Calculated properties

Crystal & Space group & System & measured & Method & Remark & Formation energy [eV atom⁻¹] \\
\hline
zinc-blende ScN & F-43m & - & ScN (Fm-3m): formation enthalpy = -285 kJ/mol (298 K) & r²SCAN+rVV10 & - & -1.90 \\
NaNiSe$_{2}$ & No. 15 & - & - & PBE & doubtful: it includes the strain energy of another functional's geometry & -0.46 \\
monoclinic NaOH & - & - & NaOH (rhombic, Cmcm): formation enthalpy = -425 kJ/mol (298 K) & PBE & doubtful: it includes the strain energy of another functional's geometry & -1.30 \\
AlNbN$_{2}$Br$_{2}$ & No. 6 & ultrathin sheet, 1 layer & - & PET-OMAD-S+D3(BJ) (machine-learned potential) & - & -0.90 \\
K$_{2}$ZnS$_{2}$O$_{6}$ & No. 166 & - & - & SevenNet-0 (machine-learned potential) & - & -1.59 \\
BaSrHf2O6 & Cmcm & - & - & PBE & - & -3.40 \\
γ′-Cu$_{3}$Al & - & - & Cu3Al (phase not stated): formation enthalpy = -16.8 kcal/mol, or -0.182 eV/atom (298 K) & PBE & - & -0.19 \\
Sb$_{2}$Se$_{2}$Te & No. 160 & - & - & r²SCAN+D3(BJ) & doubtful: it includes the strain energy of another functional's geometry & -0.23 \\
FeCoSi$_{4}$ & No. 166 & - & - & PET-OMat-S (machine-learned potential) & - & -0.35 \\
Co4Pt2TiNiAl8 & Imm2 & - & - & vdW-DF-C09 & - & -0.62 \\
Li3As & Fm-3m & - & Li3As (P63/mmc): formation enthalpy = -340 kJ/mol & PET-OMat-S (machine-learned potential) & - & -0.70 \\
HfTi$_{2}$N$_{3}$ & No. 71 & - & - & PBE & doubtful: it includes the strain energy of another functional's geometry & -1.71 \\